Simulation summary

PBEsol run on Zr8ZnO9 (P1), pair in the middle configuration (remark: doubtful: the cell, or its vacuum, may be too small for this result) finished: pairwise interaction energy ΔE_int (positive = repulsive) = 0.197 eV
LDA run on Sn2Si6C5Ge3 (Pm), neutral V_Si defect (site 6 of 6), 32-atom supercell, referenced to the pure elements (remark: doubtful: it includes the strain energy of another functional's geometry) finished: energy of formation = 0.98 eV